wurtzite GaN (P6_3mc, hexagonal), Ir in an interstitial position (Ir_i), charge +2, spin 1/2, about Cs symmetry, nucleus: Ga with 4 N at 1.92 to 1.96 Å, 5.45 Å from the atom with the most spin | DD-PBE0 on HSE06 geometries (remark: this charge is never the stable one; the isotropic part lacks core polarization) | ⁶⁹Ga isotropic hyperfine coupling: 4.91 MHz | ⁶⁹Ga anisotropic hyperfine parameter b (A∥ = a + 2b): 2.10 MHz